DFT results

formula, symmetry, theory, G [GPa], E-modulus [GPa], Poisson coefficient, mass per unit volume [g/cm^3], bulk modulus [GPa], universal anisotropy index A^U
tetragonal CoMnSe2, P-4m2, r2SCAN+rVV10, 14.8, 36.8, 0.24, 5.15, 21.3, 1.2
tetragonal Zr5NbZn4, P4/mmm, DFT-r2SCAN, 38.5, 104, 0.35, 7.14, 112, 3.0
cubic MgTiPtZn, F-43m, DFT-r2SCAN, 56.5, 150, 0.32, 9.12, 140, 4.8
orthorhombic LaCuZn2, Cmcm, DFT-r2SCAN, 26.7, 71.4, 0.34, 7.29, 72.6, 0.80